DFT results

U₂Mo₃Si₄ in P2₁/c / r²SCAN / elastic constant C11: 257 GPa / elastic constant C12: 127 GPa / elastic constant C13: 99.8 GPa / elastic constant C22: 271 GPa / elastic constant C23: 89.8 GPa / elastic constant C33: 310 GPa
SrLa₃Ni in Pm-3m / r²SCAN / real relative permittivity (n² − k²) at 633 nm: -5.5 / imaginary permittivity ε″ at 633 nm: 14
BiMn₂InO₆ in R3 / r2SCAN+U shifted to the HSE06 gap / index of refraction at 589 nm for light polarized perpendicular to the c-axis: 2.22 / real part of the refractive index for E ∥ c at 589 nm: 1.89
Ba3SrSi8O8N8 in P1 / r²SCAN / bulk modulus B: 85 GPa